Relaxed structures from a DFT study of Si3H8 adsorbed on Co/Si-terminated CoSi(100) precovered with 3.2 Me-amd per nm²

They can include metastable forms and reference structures, such as a clean host or a free molecule. Learned potentials proposed many of the starting structures, and made any amorphous part.

A slab (C20Co64H53N10Si67), relaxed in rev-vdW-DF2 with the first 64 atoms held:
214
Lattice="12.4992 0 0 0 12.4992 0 0 0 30" pbc="T T F"
Co 0 2.219 6
Co 6.25 2.219 6
Co 3.125 5.344 6
Co 9.374 5.344 6
Co 0 8.469 6
Co 6.25 8.469 6
Co 3.125 11.594 6
Co 9.374 11.594 6
Si 0.983 0 6.055
Si 7.232 0 6.055
Si 4.107 3.125 6.055
Si 10.357 3.125 6.055
Si 0.983 6.25 6.055
Si 7.232 6.25 6.055
Si 4.107 9.374 6.055
Si 10.357 9.374 6.055
Si 4.687 0.58 6.874
Si 10.937 0.58 6.874
Co 2.468 1.562 6.929
Co 8.718 1.562 6.929
Si 1.562 3.704 6.874
Si 7.812 3.704 6.874
Co 5.593 4.687 6.929
Co 11.842 4.687 6.929
Si 4.687 6.829 6.874
Si 10.937 6.829 6.874
Co 2.468 7.812 6.929
Co 8.718 7.812 6.929
Si 1.562 9.954 6.874
Si 7.812 9.954 6.874
Co 5.593 10.937 6.929
Co 11.842 10.937 6.929
Co 4.687 2.468 8.21
Co 10.937 2.468 8.21
Co 1.562 5.593 8.21
Co 7.812 5.593 8.21
Co 4.687 8.718 8.21
Co 10.937 8.718 8.21
Co 1.562 11.842 8.21
Co 7.812 11.842 8.21
Si 0.58 1.562 8.264
Si 6.829 1.562 8.264
Si 3.704 4.687 8.264
Si 9.954 4.687 8.264
Si 0.58 7.812 8.264
Si 6.829 7.812 8.264
Si 3.704 10.937 8.264
Si 9.954 10.937 8.264
Co 5.344 0 9.139
Co 11.594 0 9.139
Si 3.125 0.983 9.084
Si 9.374 0.983 9.084
Co 2.219 3.125 9.139
Co 8.469 3.125 9.139
Si 0 4.107 9.084
Si 6.25 4.107 9.084
Co 5.344 6.25 9.139
Co 11.594 6.25 9.139
Si 3.125 7.232 9.084
Si 9.374 7.232 9.084
Co 2.219 9.374 9.139
Co 8.469 9.374 9.139
Si 0 10.357 9.084
Si 6.25 10.357 9.084
Co 0.019 2.219 10.419
Co 6.271 2.212 10.413
Co 9.392 5.344 10.424
Co 3.14 5.358 10.419
Co 0.006 8.479 10.43
Co 6.263 8.478 10.422
Co 3.136 11.597 10.422
Co 9.394 11.602 10.422
Si 4.111 3.1 10.476
Si 10.358 3.113 10.483
Si 7.245 6.244 10.484
Si 0.98 6.261 10.476
Si 4.105 9.389 10.49
Si 10.358 9.368 10.509
Si 0.985 12.477 10.508
Si 7.234 12.493 10.497
Si 4.698 0.547 11.322
Si 10.955 0.563 11.318
Co 8.731 1.538 11.349
Si 1.603 3.686 11.29
Si 7.837 3.684 11.322
Co 5.609 4.647 11.268
Co 11.841 4.679 11.309
Si 4.719 6.819 11.272
Si 10.953 6.801 11.343
Co 8.744 7.763 11.329
Si 1.563 9.914 11.341
Si 7.814 9.935 11.29
Co 2.489 1.523 11.352
Co 2.452 7.81 11.351
Co 5.6 10.916 11.356
Co 11.856 10.913 11.368
Co 4.728 2.461 12.581
Co 10.964 2.474 12.59
Co 1.596 5.611 12.574
Co 7.857 5.614 12.597
Co 4.724 8.716 12.576
Co 10.971 8.692 12.617
Co 1.602 11.758 12.611
Co 7.851 11.819 12.589
Si 0.624 1.522 12.771
Si 6.853 1.523 12.791
Si 9.938 4.642 12.804
Si 3.733 4.655 12.764
Si 6.849 7.818 12.827
Si 9.995 10.944 12.837
Si 0.544 7.751 12.869
Si 3.722 10.895 12.866
Co 8.481 9.327 13.338
Si 0.116 3.986 13.355
Si 6.309 4.059 13.4
Co 5.356 6.177 13.37
Si 3.265 7.108 13.392
Co 8.452 3.013 13.528
Co 2.26 3.052 13.462
Co 5.384 12.423 13.471
Co 11.666 12.453 13.46
Si 3.186 0.898 13.614
Si 9.453 0.895 13.605
Co 11.595 6.028 13.591
Si 9.498 7.181 13.614
Co 2.242 9.184 13.607
Si 6.318 10.289 13.622
Si 0.034 10.301 13.691
H 2.446 9.771 14.993
N 5.65 0.022 15.395
N 11.932 0.133 15.385
N 9.068 0.681 15.412
N 2.773 0.841 15.436
H 5.196 2.061 15.411
N 2.603 3.129 15.379
N 9.355 7.027 15.45
H 11.597 8.34 15.443
H 7.799 8.381 15.411
N 5.915 10.234 15.441
H 9.591 11.164 15.354
H 0.396 1.987 15.532
N 8.518 2.917 15.466
H 2.489 5.214 15.478
N 11.335 5.847 15.524
H 5.537 8.179 15.496
N 12.1 10.344 15.509
H 3.342 11.351 15.541
H 8.115 4.955 15.609
H 11.151 2.059 15.682
H 0.58 4.714 15.737
Si 2.199 8.168 15.675
H 4.056 4.554 15.936
H 3.348 7.206 15.907
H 1.004 7.291 15.875
C 12.032 1.462 15.962
C 2.963 4.384 16.015
C 9.082 11.863 16.029
C 5.623 1.306 16.084
C 8.759 1.788 16.12
C 2.654 2.014 16.092
C 8.279 7.708 16.14
C 5.836 11.425 16.099
C 12.011 11.553 16.132
C 8.072 4.065 16.244
C 10.298 6.369 16.158
C 5.553 9.039 16.182
C 11.539 9.167 16.156
H 8.063 11.48 16.164
C 2.803 12.082 16.153
H 6.635 1.637 16.336
C 12.24 5.044 16.35
H 1.796 11.68 16.322
H 10.473 9.325 16.397
H 7.51 7.006 16.513
H 7.016 3.938 16.564
H 4.538 9.144 16.598
H 11.729 4.142 16.738
H 5.03 1.272 17.008
H 8.636 8.331 16.978
H 6.229 8.818 17.024
H 9.602 11.846 16.995
H 12.143 1.462 17.058
H 8.682 4.233 17.143
H 2.681 4.446 17.078
H 12.073 8.875 17.073
H 3.325 12.161 17.116
H 0.152 5.611 17.204
C 8.742 1.753 17.632
C 2.545 2.051 17.6
C 5.97 11.413 17.604
C 12.004 11.588 17.645
C 10.183 6.295 17.662
H 1.823 2.821 17.905
H 6.735 10.687 17.916
H 8.703 0.733 18.024
H 2.205 1.092 18.005
H 9.658 2.232 18.021
H 7.888 2.308 18.042
H 10.488 5.311 18.038
H 9.164 6.491 18.011
Si 2.311 8.91 17.962
H 0.53 11.635 18.049
H 6.253 12.395 17.997
H 11.45 12.45 18.037
H 3.507 2.3 18.078
H 10.854 7.038 18.129
H 11.547 10.679 18.053
H 5.027 11.108 18.087
H 2.997 10.199 18.322
H 4.81 6.939 18.462
H 0.982 8.99 18.665
H 2.692 5.92 19.003
Si 3.47 7.199 19.081
H 3.695 7.485 20.534

A slab (C20Co64H53N10Si67), relaxed in rev-vdW-DF2 with the first 64 atoms held:
214
Lattice="12.4992 0 0 0 12.4992 0 0 0 30" pbc="T T F"
Co 0 2.219 6
Co 6.25 2.219 6
Co 3.125 5.344 6
Co 9.374 5.344 6
Co 0 8.469 6
Co 6.25 8.469 6
Co 3.125 11.594 6
Co 9.374 11.594 6
Si 0.983 0 6.055
Si 7.232 0 6.055
Si 4.107 3.125 6.055
Si 10.357 3.125 6.055
Si 0.983 6.25 6.055
Si 7.232 6.25 6.055
Si 4.107 9.374 6.055
Si 10.357 9.374 6.055
Si 4.687 0.58 6.874
Si 10.937 0.58 6.874
Co 2.468 1.562 6.929
Co 8.718 1.562 6.929
Si 1.562 3.704 6.874
Si 7.812 3.704 6.874
Co 5.593 4.687 6.929
Co 11.842 4.687 6.929
Si 4.687 6.829 6.874
Si 10.937 6.829 6.874
Co 2.468 7.812 6.929
Co 8.718 7.812 6.929
Si 1.562 9.954 6.874
Si 7.812 9.954 6.874
Co 5.593 10.937 6.929
Co 11.842 10.937 6.929
Co 4.687 2.468 8.21
Co 10.937 2.468 8.21
Co 1.562 5.593 8.21
Co 7.812 5.593 8.21
Co 4.687 8.718 8.21
Co 10.937 8.718 8.21
Co 1.562 11.842 8.21
Co 7.812 11.842 8.21
Si 0.58 1.562 8.264
Si 6.829 1.562 8.264
Si 3.704 4.687 8.264
Si 9.954 4.687 8.264
Si 0.58 7.812 8.264
Si 6.829 7.812 8.264
Si 3.704 10.937 8.264
Si 9.954 10.937 8.264
Co 5.344 0 9.139
Co 11.594 0 9.139
Si 3.125 0.983 9.084
Si 9.374 0.983 9.084
Co 2.219 3.125 9.139
Co 8.469 3.125 9.139
Si 0 4.107 9.084
Si 6.25 4.107 9.084
Co 5.344 6.25 9.139
Co 11.594 6.25 9.139
Si 3.125 7.232 9.084
Si 9.374 7.232 9.084
Co 2.219 9.374 9.139
Co 8.469 9.374 9.139
Si 0 10.357 9.084
Si 6.25 10.357 9.084
Co 0.015 2.224 10.424
Co 6.273 2.216 10.419
Co 3.137 5.335 10.416
Co 9.389 5.343 10.427
Co 0.01 8.473 10.424
Co 6.265 8.476 10.423
Co 3.142 11.607 10.419
Co 9.395 11.608 10.424
Si 4.111 3.103 10.486
Si 10.357 3.11 10.496
Si 0.978 6.245 10.471
Si 7.241 6.243 10.489
Si 4.109 9.383 10.484
Si 10.358 9.372 10.499
Si 0.983 12.493 10.498
Si 7.237 12.497 10.503
Si 4.707 0.557 11.325
Si 10.961 0.555 11.338
Si 1.595 3.681 11.31
Si 7.837 3.691 11.33
Co 5.607 4.655 11.283
Co 11.838 4.675 11.327
Si 4.695 6.812 11.289
Si 10.952 6.804 11.336
Co 2.478 7.768 11.289
Co 8.74 7.765 11.327
Si 1.563 9.922 11.296
Si 7.817 9.94 11.286
Co 5.606 10.917 11.35
Co 2.482 1.534 11.358
Co 8.733 1.542 11.36
Co 11.856 10.916 11.352
Co 4.726 2.464 12.597
Co 10.969 2.458 12.613
Co 1.594 5.611 12.569
Co 7.858 5.624 12.612
Co 4.724 8.716 12.569
Co 10.968 8.703 12.596
Co 1.61 11.799 12.586
Co 7.861 11.822 12.601
Si 0.614 1.518 12.807
Si 6.855 1.529 12.801
Si 3.721 4.668 12.778
Si 9.947 4.659 12.82
Si 0.574 7.782 12.827
Si 6.848 7.811 12.821
Si 3.735 10.928 12.832
Si 10.002 10.938 12.846
Co 8.479 9.333 13.331
Si 0.11 4.003 13.399
Si 6.307 4.074 13.419
Co 5.329 6.191 13.403
Si 3.214 7.17 13.436
Co 2.247 9.284 13.362
Co 8.463 3.028 13.53
Co 2.257 3.055 13.5
Co 5.395 12.412 13.477
Co 11.663 12.401 13.508
Si 3.177 0.888 13.602
Si 9.448 0.9 13.627
Co 11.61 6.083 13.556
Si 9.507 7.209 13.619
Si 0.09 10.267 13.628
Si 6.314 10.269 13.613
N 9.059 0.719 15.441
N 2.74 0.778 15.419
H 11.482 2.01 15.447
N 2.645 3.078 15.43
H 5.559 8.077 15.417
N 5.857 10.149 15.42
H 2.568 11.2 15.388
H 9.469 11.169 15.408
N 5.633 12.438 15.409
N 11.916 12.463 15.437
H 5.026 1.931 15.498
N 8.568 2.973 15.469
H 2.945 5.151 15.483
N 11.487 6.111 15.487
N 9.429 7.143 15.468
H 0.264 8.163 15.522
H 7.833 8.463 15.474
N 12.361 10.199 15.471
H 8.232 5.025 15.598
H 1.012 5.718 15.645
C 5.683 1.245 16.046
H 6.687 1.669 15.954
C 11.873 1.247 16.133
C 8.767 1.842 16.133
C 2.716 1.941 16.105
C 3.051 4.283 16.143
C 5.4 8.935 16.085
C 5.779 11.326 16.101
C 12.159 11.363 16.133
C 9.091 11.926 16.109
C 2.67 12.011 16.125
C 8.175 4.142 16.242
C 0.11 5.584 16.248
C 10.443 6.565 16.152
C 8.378 7.832 16.195
C 0.228 9.007 16.219
H 4.312 8.977 16.283
H 0.387 1.564 16.429
H 4.122 4.235 16.427
H -0.001 4.498 16.44
H 8.082 11.612 16.408
H 7.124 4.055 16.592
H 7.653 7.135 16.654
H 1.223 9.097 16.696
H 3.562 11.817 16.734
H 1.796 11.985 16.782
H 11.238 1.235 17.033
H 8.781 8.501 16.977
H 5.925 8.743 17.036
H 11.985 8.774 17
H 9.741 11.925 16.995
H 5.39 1.232 17.107
H 8.817 4.299 17.125
H 2.463 4.463 17.06
H 0.263 6.102 17.211
C 8.653 1.813 17.64
C 2.803 1.955 17.614
C 5.875 11.262 17.612
C 12.195 11.321 17.645
C 10.35 6.451 17.656
H 3.705 2.495 17.944
H 6.685 10.579 17.911
H 8.668 0.796 18.041
H 2.832 0.949 18.042
H 7.721 2.297 17.969
H 1.94 2.491 18.042
H 10.788 5.505 18
H 9.309 6.488 17.995
H 0.585 10.789 18.012
H 11.321 10.766 18.026
H 9.484 2.375 18.098
H 4.946 10.862 18.051
H 6.07 12.239 18.063
H 12.186 12.319 18.092
H 10.895 7.267 18.162
H 7.036 6.361 19.492
H 6.397 4.025 19.564
H 9.943 4.308 20.449
Si 6.849 5.184 20.4
Si 8.887 4.67 21.443
H 3.917 6.036 21.381
Si 5.22 5.678 22.015
H 9.36 5.849 22.228
H 8.708 3.521 22.38
H 5.012 4.495 22.902
H 5.673 6.825 22.858

A slab (C20Co64H53N10Si67), relaxed in rev-vdW-DF2 with the first 64 atoms held:
214
Lattice="12.4992 0 0 0 12.4992 0 0 0 30" pbc="T T F"
Co 0 2.219 6
Co 6.25 2.219 6
Co 3.125 5.344 6
Co 9.374 5.344 6
Co 0 8.469 6
Co 6.25 8.469 6
Co 3.125 11.594 6
Co 9.374 11.594 6
Si 0.983 0 6.055
Si 7.232 0 6.055
Si 4.107 3.125 6.055
Si 10.357 3.125 6.055
Si 0.983 6.25 6.055
Si 7.232 6.25 6.055
Si 4.107 9.374 6.055
Si 10.357 9.374 6.055
Si 4.687 0.58 6.874
Si 10.937 0.58 6.874
Co 2.468 1.562 6.929
Co 8.718 1.562 6.929
Si 1.562 3.704 6.874
Si 7.812 3.704 6.874
Co 5.593 4.687 6.929
Co 11.842 4.687 6.929
Si 4.687 6.829 6.874
Si 10.937 6.829 6.874
Co 2.468 7.812 6.929
Co 8.718 7.812 6.929
Si 1.562 9.954 6.874
Si 7.812 9.954 6.874
Co 5.593 10.937 6.929
Co 11.842 10.937 6.929
Co 4.687 2.468 8.21
Co 10.937 2.468 8.21
Co 1.562 5.593 8.21
Co 7.812 5.593 8.21
Co 4.687 8.718 8.21
Co 10.937 8.718 8.21
Co 1.562 11.842 8.21
Co 7.812 11.842 8.21
Si 0.58 1.562 8.264
Si 6.829 1.562 8.264
Si 3.704 4.687 8.264
Si 9.954 4.687 8.264
Si 0.58 7.812 8.264
Si 6.829 7.812 8.264
Si 3.704 10.937 8.264
Si 9.954 10.937 8.264
Co 5.344 0 9.139
Co 11.594 0 9.139
Si 3.125 0.983 9.084
Si 9.374 0.983 9.084
Co 2.219 3.125 9.139
Co 8.469 3.125 9.139
Si 0 4.107 9.084
Si 6.25 4.107 9.084
Co 5.344 6.25 9.139
Co 11.594 6.25 9.139
Si 3.125 7.232 9.084
Si 9.374 7.232 9.084
Co 2.219 9.374 9.139
Co 8.469 9.374 9.139
Si 0 10.357 9.084
Si 6.25 10.357 9.084
Co 0.015 2.224 10.424
Co 6.272 2.216 10.419
Co 3.136 5.335 10.416
Co 9.388 5.343 10.428
Co 0.009 8.472 10.424
Co 6.264 8.476 10.423
Co 3.141 11.607 10.419
Co 9.395 11.608 10.424
Si 4.111 3.103 10.485
Si 10.357 3.11 10.495
Si 0.978 6.245 10.471
Si 7.241 6.243 10.489
Si 4.109 9.382 10.484
Si 10.358 9.372 10.499
Si 0.983 12.493 10.498
Si 7.237 12.497 10.502
Si 4.705 0.557 11.324
Si 10.96 0.555 11.338
Si 1.594 3.681 11.31
Si 7.836 3.691 11.33
Co 5.607 4.654 11.283
Co 11.838 4.675 11.328
Si 4.695 6.812 11.29
Si 10.952 6.803 11.337
Co 2.478 7.768 11.289
Co 8.739 7.765 11.328
Si 1.563 9.922 11.297
Si 7.815 9.94 11.288
Co 5.605 10.918 11.349
Co 2.48 1.534 11.356
Co 8.733 1.542 11.36
Co 11.856 10.915 11.352
Co 4.726 2.464 12.596
Co 10.969 2.459 12.613
Co 1.593 5.612 12.57
Co 7.857 5.624 12.612
Co 4.725 8.717 12.571
Co 10.968 8.702 12.596
Co 1.61 11.799 12.587
Co 7.86 11.823 12.6
Si 0.613 1.516 12.806
Si 6.854 1.529 12.799
Si 3.721 4.668 12.776
Si 9.946 4.658 12.818
Si 0.573 7.78 12.827
Si 6.848 7.81 12.822
Si 3.734 10.927 12.834
Si 10.001 10.937 12.846
Co 8.477 9.333 13.332
Si 0.111 4.001 13.399
Si 6.308 4.073 13.418
Co 5.329 6.19 13.402
Si 3.215 7.17 13.438
Co 2.247 9.284 13.362
Co 8.462 3.029 13.528
Co 2.257 3.056 13.497
Co 5.393 12.414 13.475
Co 11.663 12.399 13.508
Si 3.177 0.889 13.601
Si 9.45 0.9 13.626
Co 11.608 6.08 13.56
Si 9.508 7.208 13.619
Si 0.091 10.265 13.626
Si 6.313 10.272 13.615
N 9.062 0.724 15.441
N 2.741 0.779 15.418
N 2.645 3.08 15.426
H 5.591 8.083 15.432
N 5.864 10.159 15.424
H 2.56 11.202 15.391
H 9.467 11.174 15.41
N 5.635 12.448 15.405
N 11.919 12.456 15.438
H 5.031 1.942 15.484
H 11.48 2.002 15.452
N 8.569 2.978 15.468
H 2.934 5.154 15.478
N 11.476 6.097 15.492
N 9.433 7.154 15.468
H 0.242 8.153 15.518
H 7.869 8.514 15.466
N 12.361 10.193 15.469
H 8.23 5.031 15.597
H 0.993 5.67 15.662
C 5.682 1.256 16.04
H 6.688 1.679 15.957
C 11.879 1.24 16.135
C 8.774 1.849 16.132
C 2.714 1.943 16.102
C 3.048 4.287 16.138
C 5.409 8.945 16.09
C 5.781 11.338 16.101
C 12.16 11.356 16.133
C 9.096 11.934 16.112
C 2.67 12.014 16.127
C 8.171 4.147 16.24
C 10.435 6.561 16.155
C 8.402 7.877 16.191
C 0.223 8.998 16.214
C 0.087 5.551 16.26
H 4.316 8.976 16.266
H 0.394 1.56 16.422
H 4.12 4.243 16.415
H 8.089 11.624 16.422
H 12.455 4.467 16.453
H 7.118 4.057 16.583
H 7.66 7.203 16.659
H 1.226 9.077 16.68
H 3.565 11.817 16.73
H 1.801 11.993 16.79
H 11.252 1.225 17.041
H 8.823 8.543 16.966
H 11.987 8.773 17.004
H 9.754 11.934 16.994
H 5.379 1.246 17.098
H 8.805 4.303 17.127
H 2.465 4.464 17.058
H 5.916 8.767 17.053
H 0.244 6.068 17.224
C 8.666 1.823 17.639
C 2.803 1.96 17.611
C 5.884 11.28 17.611
C 12.197 11.311 17.645
C 10.334 6.447 17.66
H 3.703 2.502 17.939
H 6.709 10.614 17.909
H 8.665 0.805 18.041
H 2.835 0.954 18.041
H 7.748 2.325 17.976
H 1.939 2.494 18.038
H 10.746 5.49 18.007
H 9.292 6.51 17.993
H 0.586 10.775 18.01
H 11.321 10.758 18.025
H 9.511 2.369 18.092
H 4.965 10.864 18.056
H 6.064 12.262 18.058
H 12.191 12.308 18.095
H 10.896 7.249 18.17
H 8.264 3.383 20.264
H 11.447 5.035 20.585
H 8.513 7.187 21.132
H 9.717 1.83 21.417
Si 9.049 3.162 21.513
Si 10.602 4.895 21.816
Si 9.482 6.912 22.237
H 10.436 8.059 22.325
H 8.101 3.134 22.664
H 11.509 4.567 22.962
H 8.724 6.816 23.52
